DFT results

[r2SCAN] PrNiZn intermetallic (P6̄2m), V_{Zn}⁰ defect, at the Zn-rich extreme (remark: ends as Ni on Zn's site, 2.9 Å from a vacancy of Ni): change of net moment without 4f moments = 0.0 μB
[r2SCAN] Pr₃Pd₆Sb₅ (praseodymium palladium antimonide) (Pmmn), V_{Sb}⁰ defect, 2a site (0.25, 0.25, 0.84), Sb-rich conditions (remark: ends as Pd on Sb's site, 4.0 Å from a vacancy of Pd): change of net moment without 4f moments = 0.0 μB